Computed values

HSE06 predicts that the lithium-nitrogen pair (Li(i)–N(O)) in wurtzite zinc oxide (charge +1, spin 1/2, about Cs symmetry, nucleus: Zn with 3 O at 1.93 to 1.94 Å and 1 N at 2.18 Å, 2.18 Å from the atom with the most spin) (remark: the isotropic part lacks core polarization) has a ⁶⁷Zn principal hyperfine coupling constant (smallest in magnitude) of 4.75 MHz, a ⁶⁷Zn principal hyperfine coupling constant (intermediate in magnitude) of -22.1 MHz and a principal component of A(⁶⁷Zn) with the largest absolute value of -23.0 MHz.